| Crystal | Case | Theory | Remark | Result |
|---|---|---|---|---|
| zincblende Si0.5Ge0.5 | Si monovacancy next to Sn replacing Ge, an ordered alloy, charge -2, atom: Sn with 3 Si at 2.74 Å and 3 Ge at 2.92 to 2.93 Å, part of the defect | r²SCAN | leaves out electrons in basins with no nucleus | Sn Bader charge q (ground state) 0.56 e |
| single Mo adatom on freestanding graphene with a six-atom vacancy where one complete ring is removed | - | rev-vdW-DF2 on r2SCAN+rVV10 geometries | the same calculation in r2SCAN+rVV10 missed its lab check | binding energy at the most stable site, relative to the free atom (positive = bound) 8.70 eV; energy at the most stable site relative to an adatom on the pristine sheet -8.34 eV |